- Cu3CaO4 in No. 65: r2SCAN+U mean Bader charge (Ca) 1.60 e, mean Bader charge (Cu) 1.10 e, mean Bader charge (O) -1.22 e
- InSiTe3 in No. 162: r2SCAN+rVV10 electrons per atom (filled shells, Te 5p) 4.2, band centre from the valence band top (filled shells, Te 5p) -2.29 eV